Computed values

compound	case	functional	remark	result
(0001) surface of β-Si3N4 covered by 6.0 NH2 and 6.0 NH per nm²	reaction N-H* + Si2Cl6 → N-Si(SiCl3)Cl2* + HCl (first ligand exchange; SiCl3 = trichlorosilyl), 1.50 nm² cell	ωB97M-V//r2SCAN+rVV10	r2SCAN+rVV10 missed its lab check on barriers	transition-state energy relative to the adsorbed state 0.64 eV; apparent activation energy (TS relative to the separated reactants) -0.18 eV
SiClI2* → SiI2* + Cl* on the Si-terminated TaSi2(10-12) surface	-	optB88-vdW//rev-vdW-DF2	the same calculation in rev-vdW-DF2 missed its lab check	Ea from the adsorbed reactant 0.36 eV
SiH2I2 on W(110) bearing a (2×1) half layer of O at threefold sites	coverage 0.88 per nm², intact	r2SCAN+rVV10	at best metastable, as a reacted form is lower in r2SCAN+rVV10	surface distortion energy 0.09 eV; molecular deformation energy on adsorption 0.02 eV; interaction energy between the distorted adsorbate and distorted surface -0.92 eV; E_ads,nl (nonlocal dispersion part of the adsorption energy) -0.57 eV; ZPE change on adsorption 0.01 eV; highest harmonic ν̃ of the adsorbate 2286 1/cm
Si(100)(2×1) with 0.5 ML OH and 0.5 ML H paired on each dimer, with OH confined to one side of the row	Ta atom (bonded to 5 Cl, and to O of the surface) of intact adsorbed TaCl5, coverage 0.85 per nm²	HSE06 ΔSCF on r2SCAN+rVV10 geometries	not checked against measurements; less sure, as electrons probably drifted into a level that the hole pulls down; less sure for a transition metal in a compound	Ta 4f7/2 binding energy shift relative to Ta bonded to 5 Cl in gas-phase TaCl5 -2.65 eV